According to r2SCAN+rVV10, Sn substituting for V (site 2 of 3) in V5Mn6Ga [C2/m] (1 in 10) (remark: doubtful) has an average DOS within approximately ±0.4 eV of the Fermi level of 0.450 states/eV per atom, a degree of spin polarisation around EF of 15.02 %, a net spin magnetisation per cell of 15.09 μ_B and a maximum spin magnetic moment on a single atom of 3.280 μ_B.
At the LDA level, the monoclinic Fe₅Ga(100) surface [#12] (10.4 Å film) shows a magnetic moment per atom of 1.94 μB per atom.
According to N12, a neutral Ni vacancy defect (Vac_Ni) (site 1 of 4) in monoclinic La₃ScNi₈ [#8] (36-atom cell) has an average DOS within approximately ±0.4 eV of the Fermi level of 0.723 states/eV per atom.
At the HSE06 level, a (010) film of Nb3WMo2 (about 8 Å thick ({100} on the underlying tetragonal axes), with Ta for the outermost Mo) shows an average DOS within approximately ±0.2 eV of the Fermi level of 0.725 states/eV per atom.
Experiment gives undoped Zn2SiO4 (willemite, R-3) a band gap of 5.4 eV. At the PBEsol level, Bi incorporated on the Si sublattice (Bi_Si) in wadsleyite-type Zn₂SiO₄ (1 in 4) shows a theoretical largest energy gap near the Fermi level of 2.106 eV and a theoretical gap between the highest occupied and lowest unoccupied levels of 0.000 eV.
According to rVV10, orthorhombic ZrGeSSe₃ [#36] has a lowest zone-center optical phonon frequency (negative if imaginary) of 38.39 cm^-1.
According to HSE06, a neutral O interstitial defect (Oᵢ) in trigonal Pt₃Pd₃GeSi₂ [#143] (27-atom cell) has an average DOS within approximately ±0.4 eV of the Fermi level of 0.234 states/eV per atom.
At the PBEsol level, tetragonal ordered Sn₀.₇₅Si₀.₂₅O₂ [#115] shows a heat of formation of -1.63 eV per atom.
According to HSEsol+SOC, tetragonal Pt₄CuAg [#119] (remark: doubtful: it includes the strain energy of another functional's geometry) has an excess enthalpy over a mechanical mixture of Fd3̄m Pt₂Ag and Fd3̄m Pt₂Cu of 3.330 meV atom⁻¹.
According to HSE06, monoclinic La₃Y₅O₁₂ [#6] has an excess enthalpy over a mechanical mixture of Pnma Y₂O₃ and Pnma La₂O₃ of 24.57 meV atom⁻¹.
According to r²SCAN, the rhombohedral Y₂Ni₂Se(112̄0) surface [#166] (7.8 Å film) has an E_vac − EF of 3.48 eV.
According to HSE06, Ca incorporated on the Ir sublattice (Ca_Ir) in trigonal IrGe₄ [#152] (1 in 6) has a substitution energy of 3.08 eV.
At the r²SCAN level, Ge incorporated on the P sublattice (Ge_P) (next to 1 B) in monoclinic GaBPSb [#8] (1 in 6) shows an average DOS within approximately ±0.4 eV of the Fermi level of 0.113 states/eV per atom.
At the r2SCAN+SOC level, the (101) surface of Y5CuGa4 [P4/mmm] (13.7 Å film) (remark: doubtful: it includes the strain energy of another functional's geometry) shows an E_surf of 1.34 J/m^2.
According to PBEsol, P substituting for Se in Y2TeSe [R3m] (1 in 7) has an average DOS within approximately ±0.4 eV of the Fermi level of 0.287 states/eV per atom.
At the r²SCAN level, W incorporated on the Y sublattice (W_Y) in AlB2-type YB₂ [#191] (1 in 18) shows a lattice parameter a of 3.277 angstrom, a c lattice constant of 3.829 angstrom, a mean dopant-site bond length (CN = 12) of 2.610 angstrom and a relative change in volume per atom of -2.272 %.
According to r²SCAN, Ca3Cu6As3SbP2 [P31m] has a mass density of 5.255 g/cm³, an average distance from each atom to its closest neighbor of 2.467 angstrom, a lattice parameter a of 6.994 angstrom, a c lattice constant of 6.789 angstrom, an average distance between Sb and its 4 nearest neighbours of 2.598 angstrom and an average distance between P and its 4 nearest neighbours of 2.315 angstrom.
According to HSE03, the tetragonal Ta₃Au₂(001) surface [#139] (22.8 Å film) has an average DOS within approximately ±0.2 eV of the Fermi level of 0.617 states/eV per atom.
At the SevenNet-l3i5 (machine-learned potential) level, tetragonal Sc₄Ru₃Si [#123] shows a heat of formation of -0.59 eV per atom.
According to r²SCAN, B incorporated on the C sublattice (B_C) in trigonal FeAg₃C₆N₆ [#162] (1 in 12) (remark: doubtful: it includes the strain energy of another functional's geometry) has a substitution energy of 1.01 eV.
According to BEEF-vdW, tetragonal Ti₂MoRh₉ [#123] has an average DOS within approximately ±0.4 eV of the Fermi level of 0.742 states/eV per atom.
At the r²SCAN level, rhombohedral SrNi₄O₈ [#166] shows a degree of spin polarisation around EF of 44.49 %.
According to r2SCAN+SOC, the hexagonal ZrAgAl(101̄0) surface [#189] (17.6 Å film) has a theoretical VBM–CBM gap of 0.00 eV.
At the PBEsol level, tetragonal Cs₂CuAuI₆ [#139] shows a lowest zone-center optical phonon frequency (negative if imaginary) of 22.61 cm^-1.